gaseous Zn(iPr-amd)(C2H5), iPr-amd: N,N'-diisopropylacetamidinate
functional: ωB97X-D3(BJ)
molecular dipole moment: 2.88 D

an isolated pair of neutral Mg and Fe atoms, lowest electronic state found, positive if the Fe end is positive
functional: scalar-relativistic r2SCAN
dipole moment with the atoms 0.15 Å apart: -1.38 D
dipole moment with the atoms 0.2 Å apart: -0.99 D
dipole moment with the atoms 0.25 Å apart: -0.91 D
dipole moment with the atoms 0.3 Å apart: 3.82 D
dipole moment with the atoms 0.35 Å apart: 4.26 D
dipole moment with the atoms 0.4 Å apart: 3.53 D

gaseous TiCl3(OPh), name: trichloro(phenoxo)titanium
functional: ωB97M-V without VV10//ωB97X-D3(BJ)
molecular dipole moment: 3.28 D

single gas-phase pair of neutral Si and Ti atoms, lowest-lying state found, taken as positive with the positive pole at Ti
functional: scalar-relativistic r2SCAN
dipole moment with the atoms 0.45 Å apart: 5.36 D
dipole moment with the atoms 0.5 Å apart: 5.34 D
dipole moment with the atoms 0.6 Å apart: 4.50 D
dipole moment with the atoms 0.7 Å apart: 2.08 D
dipole moment with the atoms 0.8 Å apart: 2.09 D
dipole moment with the atoms 0.9 Å apart: 3.07 D

gaseous SbCl2(NCO)
functional: PBE0-D3(BJ)
μ: 3.15 D
HOMO eigenvalue: -8.82 eV
computed E_gap (HOMO-LUMO): 6.74 eV
zero-point correction: 40.8 kJ mol⁻¹
entropy at 298 K and standard pressure: 384 J/(mol K)
harmonic vibrational frequency of the most intense IR band: 2330 cm⁻¹

gaseous GaBr3(C2H4)
functional: PBE0-D3(BJ)
μ: 3.71 D
HOMO eigenvalue: -8.21 eV
computed E_gap (HOMO-LUMO): 6.38 eV
zero-point correction: 147.5 kJ mol⁻¹
entropy at 298 K and standard pressure: 442 J/(mol K)
harmonic vibrational frequency of the most intense IR band: 1044 cm⁻¹

single gas-phase pair of neutral C and Y atoms, lowest-lying state found, taken as positive with the positive pole at Y
functional: scalar-relativistic r2SCAN
dipole moment with the atoms 0.9 Å apart: 0.11 D
dipole moment with the atoms 1 Å apart: 2.74 D
dipole moment with the atoms 1.1 Å apart: 2.60 D
dipole moment with the atoms 1.2 Å apart: 4.02 D
dipole moment with the atoms 1.3 Å apart: 4.79 D
dipole moment with the atoms 1.4 Å apart: 5.24 D

gaseous PdF4, name: palladium tetrafluoride
functional: ωB97M-V without VV10//ωB97X-D3(BJ)
molecular dipole moment: 0.01 D